Computed values

Compound, Case, Theory, Remark, Mean ICOHP of the intact back bonds to Ga before the modification (surface As bonded to 1 H of the added atoms) [eV], Mean ICOHP of the intact back bonds to Ga after the modification (surface As bonded to 1 H of the added atoms) [eV]
"initially bare GaAs(110), after adsorbing 3.0 H per nm²", 1.35 nm² cell, r²SCAN+rVV10, from a provisional projection, -5.25, -4.87